Computed values

Compound; Case; Functional; Remark; Core-level Sb 3d5/2 binding-energy shift (relative to Sb bonded to 3 N in gaseous Sb(NMe2)3) [eV]
surface-hydroxylated m-HfO2(-111) (2.3 OH_t and 2.3 OH_br per nm²); "Sb atom (in C4H12N2Sb; bonded to 2 N, and to O of the surface) of the adsorbed product of the step O-H* + Sb(NMe2)3 → O-Sb(NMe2)2* + HNMe2, coverage 0.76 per nm²"; PBEsol ΔSCF on r²SCAN+rVV10 geometries; "not checked against measurements; the product may have lower forms; less sure, as electrons probably drifted into a level that the hole pulls down"; 0.52